{"compound": "the reaction Rh(Cp)* + O* → Rh* + cyclo[CH(O)CHCHCHCH]* on Rh(211)", "method": "rev-vdW-DF2", "remark": "the saddle is only one stage's, and another may be higher; a much lower path may exist; DFT didn't follow the whole path", "Rh-C distance in the transition state (breaking bond) [Å]": 2.17, "C-O distance in the transition state (forming bond) [Å]": 2.02, "magnitude of the transition state's imaginary frequency (rigid slab) [cm-1]": 469, "net Bader charge on the adsorbate in the transition state [e]": -0.37, "zero-point correction to the forward barrier [eV]": -0.03}